Simulation summary

Compound  Symmetry  Case  Functional  Remark  Average displacement of first-nearest-neighbor atoms away from the defect site [angstrom]  Maximum host-atom displacement [angstrom]
In2AlSb3  P3m1  neutral In vacancy (site 1 of 4), 36-atom cell  PBE  -  -0.447  0.458
C$_{6}$PbSi$_{5}$  Pm  neutral silicon monovacancy (site 3 of 5), 24-atom host supercell  r2SCAN  doubtful: the cell, or its vacuum, may be too small for this result  0.210  0.834
rutile-type ruthenium dioxide  -  neutral ruthenium monovacancy, 24-atom host supercell  PBEsol  -  0.188  0.228
CdMg$_{3}$O$_{6}$Zn$_{2}$  Cm  neutral magnesium-on-zinc antisite (site 2 of 2), 36-atom host supercell  PBE  -  -0.021  0.031
MoNbS$_{2}$Se$_{2}$  P-6m2  neutral selenium-on-molybdenum antisite, 24-atom host supercell  rev-vdW-DF2  -  0.229  0.578
aluminum tantalate  C2/m  neutral tantalum-on-aluminum antisite, 36-atom host supercell  r2SCAN  -  0.114  0.360
AgW$_{3}$  Pm-3m  neutral tungsten-on-silver antisite, 32-atom host supercell  PBEsol  -  0.016  0.016
CHf$_{3}$N$_{2}$  C2/m  neutral carbon monovacancy, 30-atom host supercell  r2SCAN  -  0.068  0.084
Ti5AlSiC3  R3m  neutral Al-on-Si antisite, 40-atom cell  PBEsol  -  0.045  0.054
Ga4Te3S  P3m1  neutral Te-on-S antisite, under -2% of biaxial strain in the (0001) plane, 32-atom cell  PBE+D3(BJ)  -  0.130  0.130
Ge$_{4}$N$_{8}$SiSn  P1  neutral nitrogen monovacancy (site 2 of 8), 28-atom host supercell  PBE  -  -0.067  0.184
half-Heusler BiLiMg  -  neutral bismuth monovacancy, 24-atom host supercell  PBEsol  -  -0.055  0.224
MoS$_{4}$Sn  P-6m2  neutral molybdenum monovacancy, 24-atom host supercell  rev-vdW-DF2  -  0.109  0.127
Cd$_{3}$SSe$_{3}$Zn  R3m  neutral selenium monovacancy, 32-atom host supercell  PBE  -  -0.282  0.668
CdS$_{2}$Zn  R3m  neutral cadmium monovacancy (site 2 of 2), 32-atom host supercell  PBEsol  -  -0.214  0.228
HfZr3CN3  Pmmm  neutral N-on-C antisite, 32-atom cell  r2SCAN  -  0.017  0.019
Ta2Nb2CN3  P3m1  neutral N-on-C antisite, 32-atom cell  PBE  -  0.014  0.017
MoSeTe$_{3}$W  P3m1  neutral molybdenum-on-selenium antisite, 24-atom host supercell  rev-vdW-DF2  -  -0.126  0.130
HfZrS4  P2/m  neutral Zr-on-Hf antisite, 24-atom cell  r2SCAN+D3(BJ)  -  0.024  0.025
N$_{5}$Sc$_{3}$Y$_{2}$  R-3m  neutral scandium-on-yttrium antisite, 30-atom host supercell  PBEsol  -  -0.067  0.072
rock-salt LaSb  Fm-3m  neutral La vacancy, 32-atom cell  r2SCAN  -  0.049  0.049
Cd$_{2}$SSe  R3m  neutral sulfur monovacancy (site 1 of 2), 32-atom host supercell  r2SCAN  -  -0.214  0.732
Cu2GaAlO4  P-3m1  neutral O vacancy (next to 1 Cu and 3 Ga), 32-atom cell  PBEsol  -  -0.121  0.306
N$_{2}$TaW  Pmm2  neutral tantalum monovacancy (site 1 of 2), 24-atom host supercell  r2SCAN  -  0.093  0.123